DFT results

| formula | symmetry | system | theory | mean tensile surface stress (τ_11 + τ_22)/2 [N/m] |
|---|---|---|---|---|
| (010) C₁₈H₁₂CuKN₂O₂ surface | P1̄, no. 2 | terminated by H over H (out of CH), half a layer of H, C, half a layer of C, C (out of C₂H), half a layer of C, half a layer of C, H, CH (out of C₂H), half a layer of C, H, N, half a layer of H, C (out of CH), H, 2 C, C and H | r²SCAN+rVV10 | -0.1 |
| ZnF₂ (zinc(II) fluoride) | Pbcn, no. 60 | (011) slab, terminated by F over Zn | r2SCAN | 0.5 |
| (001) La₃GaOS₅ surface | Pnma, no. 62 | terminated by GaS over S and La | r2SCAN | 0.3 |
| (111) C15 NdPt₂ surface | - | terminated by half a layer of Pt over Nd | r2SCAN | 2.4 |